{"formula": "methylated a-SiO2 slab modeling SiOCH, bearing 2.8 Si-CH3 groups and 1.4 OH groups per nm²", "case": "reaction O-[C3H9Si]* + Mn(iPr-amd)2 → O-Mn(iPr-amd)* + [C3H9Si]iPr-amd (Mn(iPr-amd)2 = bis(N,N'-diisopropylacetamidinato)manganese) at a full inhibitor layer of (dimethylamino)trimethylsilane (bound by SiMe3(NMe2) + H* → SiC3H9* + C2H7N; 0.7 per nm²), 1.45 nm² periodic slab, gas held at 10 Pa", "xc": "transition-state theory on ωB97M-V//r2SCAN+rVV10", "remark": "not checked against measurements; one patch of a glass that a learned potential made; the slab may have a lower form; with estimated vibrations", "log10 of the net rate per site in s⁻¹, ignoring competing reactions (150 °C)": -18.4, "log10 of the net rate per site in s⁻¹, ignoring competing reactions (250 °C)": -16.2, "log10 of the net rate per site in s⁻¹, ignoring competing reactions (350 °C)": -14.7}